Crystal & Space group & Method & V_zz at the Y nucleus [×10²¹ V/m²] & Y-site field-gradient asymmetry parameter & V_zz at the Zr nucleus [×10²¹ V/m²] & Zr-site field-gradient asymmetry parameter & Magnitude of C_Q(Zr) [MHz] & Highest nuclear quadrupole resonance frequency of zirconium [MHz] \\
\hline
Pd2YZr & P4/mmm & r2SCAN & -6.17 & 0.00 & 3.30 & 0.00 & 14.1 & 4.22 \\